Calculated properties

formula & space group & case & functional & result \\
\hline
W4Mo4Cr & #69 & (0 1 0)-oriented surface, 9.3 Å film & DFT (r2SCAN) & mean distance to the nearest neighbour 2.538 Å; distance between the film's outermost nuclei 7.622 Å; shortest distance between two atoms 2.321 Å \\
BaAl2Te4 & #125 & (1 0 1)-oriented surface, 13.1 Å film & hybrid DFT (HSE06) & mean distance to the nearest neighbour 2.706 Å; distance between the film's outermost nuclei 12.37 Å; shortest distance between two atoms 2.441 Å \\
La5CoAu2 & Pbam & (010) surface, 12.4 Å film & DFT (r2SCAN) & mean distance to the nearest neighbour 2.881 Å; distance between the film's outermost nuclei 11.44 Å; shortest distance between two atoms 2.686 Å \\
ZrMnPt2 & - & slab model of the (100) surface, about 8 Å thick, with Co for the outermost Mn & DFT (PBEsol) & mean distance to the nearest neighbour 2.587 Å; height between the outermost atoms 5.893 Å; distance from a replaced site to the nearest atom of the rest of the film 2.536 Å \\